Computed values

aluminum nitride (#186), ordered alloy with Ga on 1 of 4 Al sites, B4 parent lattice, cell formula Al3GaN4, cell symmetry P3m1, total charge 0, layered ordering with complete (0001) planes of Ga; r²SCAN (remark: good to about 1 Å³); (V_alloy − V_host) per Ga atom 2.1 Å³